Simulation summary

[DD-RSH-CAM] zinc-blende ZnSe in F-43m, Bi on Zn's site (remark: a lower state may be missing): 0–0 transition energy for hole capture starting from charge state 0 = 2.35 eV, E_rel (h⁺ capture at q = 0) = 0.54 eV, mean phonon energy ħω for hole capture at q = 0 = 16 meV, lower limit on the Huang–Rhys factor for hole capture by a center of charge 0 = 33.9, classical hole capture barrier from the configuration coordinate diagram (initial charge 0) = 1.51 eV, emission peak energy for radiative hole capture in charge state 0 = 1.81 eV
[DFT-r2SCAN] Sc/H co-substituted polar orthorhombic Hf₀.₅Zr₀.₅O₂, Sc at 6.25% of the cation sublattice and H at 3.12% of the anion sublattice, 0 GPa, one Hf₁₅Zr₁₅Sc₂O₆₂H₂ quasirandom supercell, lowest of the unconstrained ferroelectric switching paths found, 32 formula units (remark: not checked against measurements): ferroelectric switching energy barrier = 53.2 meV per formula unit
[DFT-r2SCAN] TaB₂ (tantalum diboride) in #191, bound O–vacancy pair, with the vacancy on the Ta site,, O uptake from H₂O with H₂ evolution, at a site bordered by 2 B, counting the cost of creating the vacancy by moving one Ta to its elemental phase (remark: not checked against measurements; the real crystal is probably full of vacancies, unlike this ideal one): E_sol (no ZPE) = 3.12 eV, ZPE-corrected solution energy = 2.94 eV
[DFT-HSE06] monoclinic zirconium dioxide in #14, titanium–hafnium complex (TiZr–HfZr), charge -1, spin 1/2, about C1 symmetry, nucleus: O with 2 Zr at 2.04 to 2.06 Å and 1 Ti at 2.06 Å, 2.06 Å from the atom with the most spin: isotropic ¹⁷O HFCC = 2.85 MHz, ¹⁷O dipolar hyperfine coupling T (A∥ = a_iso + 2T) = -1.10 MHz, CQ(¹⁷O) = -0.54 MHz, quadrupole asymmetry parameter = 0.83, atomic spin population (Voronoi partitioning) = 0.000 electrons, atomic p spin population ρp (PAW sphere) = -0.006 electrons
[RPBE ΔSCF on r2SCAN+rVV10 geometries] uncovered (111) face of iridium, C atom (in C10H9Co2O4; bonded to O and Co, and to Ir of the surface; one of 2 alike) of reacted dicobalt hexacarbonyl tert-butylacetylene (split into C10H9Co2O4 (on Ir), 2 × CO (on Ir) and H (on Ir)), adsorbed at an areal density of 0.63/nm² (remark: not checked against measurements; other products may be lower): core-level C 1s binding-energy shift (relative to C bonded to O and Co in gaseous CCTBA, a mean over 6 such atoms, after adding the adsorbate-free surface's work function) = -2.04 eV
[DFT-r2SCAN] alpha-Al2O3 in R-3c, C on O's site next to F on O's site, in its lowest form at each charge (remark: the spin is unsure; its two charges lie on unlike sites or axes; not checked against measurements): charge-state transition level (+/0) referenced to the VBM = 2.32 eV, ∂(ε(+1/0) − E_VBM)/∂P = 4 meV/GPa, linear pressure coefficient of E_CBM − ε(+1/0) = 46 meV/GPa
[r2SCAN on r2SCAN+rVV10 geometries] uncovered (110) face of tungsten, surface W atom (bonded to 10 W, and to Cl of the adsorbate; level with the adsorbate-free surface's top heavy atom; one of 7 alike) beside reacted NbCl5 (split into Cl2Nb (on W) and 3 × Cl (on W)), adsorbed at an areal density of 0.88/nm² (remark: other products may be lower): ground-state partial charge on W from Bader analysis = 0.14 e, net Bader charge of the core-ionized tungsten atom, core-hole charge included = -0.43 e, CLS_max − CLS_min for W 4f7/2 over like atoms (initial state) = 0.15 eV
[RPBE on rescaled r2SCAN geometries] W2N in I41/amd, free-standing 0.75 nm thick (101) film, 12 atomic layers, both faces W-terminated and cut 0.94 Å above the next N/W layer, 300 K, current along [1-1-1] (remark: not checked against measurements; functionals differ widely on its moments): ballistic conductance per unit width = 4.46 G₀/nm, specific ballistic conductance Gb/A = 0.455 ×10¹⁵ S/m², ballistic conductance per unit area normalised by its bulk value = 0.557, relative conductivity σ/σ_bulk (constant-τ approximation, same τ for both) = 0.330, percentage of ballistic conductance carried by majority-spin electrons = 55 %
[DD-PBE0] interstitial H in amorphous In-Ga-Zn oxide (In:Ga:Zn = 1:2:1), 171-atom sample no. 8 (remark: a learned potential made the glass; the activation energy is too high, to judge by measurements): long-range diffusion barrier relative to the most stable site, q = +1 = 1.52 eV
[CCSD(T)//ωB97X-D3(BJ)] gaseous ZrH(vinyl)3, name: hydridotrivinylzirconium (remark: not checked against measurements): ionization energy without geometry relaxation = 9.13 eV, adiabatic IP (cation undergoes rearrangement) = 5.99 eV, adiabatic electron affinity including structural rearrangement of the anion = 0.45 eV, vertical detachment energy (VDE) of the structurally rearranged anion = 0.78 eV
[DD-PBE0 on HSE06 geometries] ZrSiO₄ (zirconium silicate) in #141, silicon–oxygen divacancy (VSi–VO), charge -3, spin 1/2, about Cs symmetry, nucleus: O with 2 Zr at 1.92 to 2.00 Å, 4.57 Å from the atom with the most spin: isotropic ¹⁷O HFCC = -2.32 MHz, ¹⁷O dipolar hyperfine coupling T (A∥ = a_iso + 2T) = -2.47 MHz, CQ(¹⁷O) = 1.30 MHz, atomic spin population (Voronoi partitioning) = 0.032 electrons
[DD-RSH-CAM] HfZrO4 in P21, Pt on Zr's site, an ordered alloy (remark: a charge may not be stable): 300 K emission peak width (FWHM) for capture of a VBM hole by the -1 charge state = 0.80 eV
[r2SCAN on r2SCAN+rVV10 geometries] unsupported 6-cation-layer (111) slab cleaved from ferroelectric o-HfO₂ (Pca21), polar axis c, with 1 × (OH⁻ added on the positive face and H⁺ added on the negative face), doped with 1 Ti for Hf per 45 Å² cell, dopants in the middle layers (remark: not checked against measurements): dopant formation energy with rutile TiO₂ as source and monoclinic HfO₂ as sink = 0.398 eV per Ti
[r2SCAN + T-matrix and Boltzmann transport] β-Ga2O3 in C2/m, Fe on Ga's site, octahedral Ga site, charge +1, 2 unpaired electrons, no free-carrier scattering, 1e20 defects/cm³, 300 K, relaxation-time approximation (remark: this method missed its lab check on dopants that give free carriers; the defect's scattering is probably a little low; leaves out scattering by the defect's spin or reorientation; the change in the bonds probably reaches beyond the atoms calculated): frequency below which phonons carry 50% of the heat = 2.2 THz, phonon MFP Λ at κ_cum/κL = 50% = 85 nm
[TASK on r2SCAN geometries] InN:Sn (P63mc, [Sn] = 2.0×10²¹ cm⁻³, 6.25% of In sites), periodically repeated neutral dopants, lattice constants fixed at the undoped r2SCAN values, no SOC (remark: not checked against measurements): ratio of free-electron concentration to dopant concentration = 1
[ωB97M-V//r2SCAN+rVV10] (100) LiF, ligand transfer F* + Al(C2H5)3 → C2H5* + AlF(C2H5)2, which hands C2H5 to a top Li atom (originally bonded to 5 F), 1.18 nm^2 surface supercell (remark: r2SCAN+rVV10 missed its lab check on barriers; a higher saddle may lie on the way; a lower path may exist; the saddle covers only part of the step): energy barrier from the adsorbed state = 2.30 eV, transition state energy with respect to the separated reactants = 1.12 eV, energy barrier of the back reaction from an intermediate = 1.36 eV, overall barrier including desorption (largest rise from any state to a later one) = 2.76 eV
[rev-vdW-DF2] α-cristobalite SiO2(101) with 4.9 single silanols per nm², band of the O-H stretch of OH bonded to Hf (the 2nd highest in wavenumber of 3 such; one mode per cell) at the reacting site before the step Hf-O-H* + SiH(NMe2)3 → Hf-O-SiH(NMe2)2* + HNMe2 (earlier: HfCl4 binds at O-H and loses Cl as HCl, then H2O replaces the grafted group's Cl with OH, releasing HCl (three times)), 1.6 nm² cell (remark: such values missed their lab check in r2SCAN+rVV10): wave number (harmonic) = 3728 cm-1
[HISS] monoclinic hafnia, tantalum–barium complex (TaHf–BaHf), μ_tot(q = +2) = 1 μB, μ_tot(q = +1) = 0 μB (remark: such values missed their lab check): 0 K emission peak width (FWHM) for capture of a CBM electron by the +2 charge state = 0.58 eV
[ωB97M-V/SMD//B3LYP-D4 with no outer waters] [Zr(C₃H₂O₄)₂(OH)(H₂O)₂]⁻ in aqueous solution, pentagonal bipyramidal, singlet, ligand bound by 4 carboxyl O; ligand, in any protonation state: malonate: minimum WBI of the Zr–O bonds to the ligand's carboxyl donor atoms = 0.46, WBI_max for Zr–O(carboxyl) = 0.52, Zr–hydroxido Wiberg BO = 0.93, Zr–OH2 Wiberg bond index = 0.32
[DFT-r2SCAN] ZrN (zirconium nitride) in #225, [111] tensile test under a steady hydrostatic tensile preload of 2 GPa, otherwise free to deform, stress and strain zeroed after preloading (remark: past the first instability in r2SCAN): enthalpy change ΔH at a tensile strain of 20% = 448.0 meV per atom, enthalpy change ΔH at a tensile strain of 22.5% = 558.9 meV per atom, enthalpy change ΔH at a tensile strain of 25% = 679.4 meV per atom, enthalpy change ΔH at a tensile strain of 27.5% = 808.7 meV per atom, enthalpy change ΔH at a tensile strain of 30% = 945.6 meV per atom, enthalpy change ΔH at a tensile strain of 32.5% = 1089.3 meV per atom
[RPBE//rev-vdW-DF2] reaction Ni(Me-amd)* → Ni* + Me-amd* on Si-terminated NiSi2(111) precovered with 15.6 Ni per nm², 1.15 nm² cell, Me-amd: N,N'-dimethylacetamidinate (remark: the saddle has no imaginary mode on a rigid slab; the clean surface was searched harder than the layer): ETS(covered) − ETS(clean), both relative to the gas phase = 0.52 eV
[DFT-r2SCAN] bixbyite yttria, germanium–fluorine complex (GeY–FO), ground-state structure at each charge state q (remark: the supercell may bias an open shell's anisotropy; not checked against measurements): lowest principal value of the force dipole tensor at defect charge q = -1, Fermi level at the top of the valence band (positive when it dilates the crystal) = 2.6 eV, middle eigenvalue of the elastic dipole tensor, charge state -1, EF at the valence band maximum (positive for lattice expansion) = 8.1 eV, largest eigenvalue of the defect force-dipole tensor at charge -1, with the Fermi level at the valence band edge (positive when the defect expands the lattice) = 9.6 eV
[ωB97X-D3(BJ)] gaseous RhH(EtCp)(SH)(CO): μ = 4.18 D
[DFT-r2SCAN] amorphous mixed oxide of indium, gallium and zinc in the atomic proportions 4:1:1, In atom (bonded to 5 O and 1 H; to 6 O without the defect; 1.98 Å from the defect) at interstitial H (charge -1; as H on metal; nearest metals Ga at 1.6 Å, In at 2.0 Å, In at 3.1 Å, In at 3.3 Å and In at 3.4 Å) (remark: such values missed their lab check, which had only other elements; a learned potential made the glass; usually not the lowest form at this charge; includes a lasting rearrangement of the glass): C_Q(¹¹⁵In) = 204 MHz, η (EFG) = 0.18